Computed values

## monoclinic CoGeLi2O4 [P2/m, #10]
DFT-PBEsol results
density of states within about 0.2 eV of the Fermi level: 0.363 states/eV per atom
spin polarisation near the Fermi level: -99.22 %
largest spin moment on one atom: 2.474 μB

## rhombohedral C2HfVW [R3m, #160]
DFT (LDA) results
density of states within about 0.2 eV of the Fermi level: 0.320 states/eV per atom